DFT results

Formula  Case  Theory  Remark  Result
substitutional Mg on the Al or In site at the In0.5Al0.5As/InP(001) heterointerface  1.43×10¹⁴/cm²  r²SCAN  -  site energy when replacing indium in the interior of InP, with the main interface site taken as zero 0.06 eV; dopant energy when replacing indium in the seventh atomic layer on the InP side, referenced to the principal interface site 0.06 eV; E_rel (replacing In, InP atomic layer 3, ref. main interface site) 0.01 eV; energy on the In site in the first atomic layer of InP relative to the main interface site 0.00 eV; site energy when replacing indium in the interior of In0.5Al0.5As, with the main interface site taken as zero 0.07 eV; site energy when replacing aluminum in the interior of In0.5Al0.5As, with the main interface site taken as zero -0.01 eV
Si0.5Ge0.5/Si(110) heterostructure with an interfacial Ge or Si atom replaced by Pb  1.19×10¹⁴/cm²  r²SCAN  the alloy is an ordered stand-in  energy change on moving the impurity from the main interface site to a substitutional site in the silicon interior 0.01 eV; ΔE vs. main interface site (Si site, atomic layer 5 of Si) 0.01 eV; energy at the substitutional site in the third Si atomic layer relative to the main interface site 0.00 eV; substitutional impurity energy in the second atomic plane of silicon, referenced to the principal interface site 0.01 eV; energy on the substitutional site in the first atomic layer of Si relative to the main interface site 0.00 eV; substitutional impurity energy on the silicon site in the second atomic plane of Si0.5Ge0.5, referenced to the principal interface site 0.02 eV
Ge in place of Ga at the interface of Pt(311) on GaN(10-10)  2.02×10¹⁴ per cm²  HSE06  a lone dopant may differ; an idealized interface; the same calculation in r2SCAN failed its lab check on Si and Ge  site energy when replacing gallium in the interior of GaN, with the main interface site taken as zero 1.92 eV; E_rel (replacing Ga, GaN atomic layer 3, ref. main interface site) 0.45 eV; substitutional impurity energy on the gallium site in the second atomic plane of GaN, referenced to the principal interface site 0.09 eV; energy on the Ga site in the first atomic layer of GaN relative to the main interface site 0.00 eV
C substituting for Si at the Si(111)/SiO2 interface (abrupt model)  1.95×10¹⁴/cm²  HSE06  energies inside the oxide are probably several eV too high; an idealized interface; this method failed its lab check  energy change on moving the impurity from the main interface site to a substitutional site in the silicon interior 0.88 eV; substitutional impurity energy in the second atomic plane of silicon, referenced to the principal interface site 0.00 eV; site energy when replacing silicon in the interior of SiO2, with the main interface site taken as zero 5.10 eV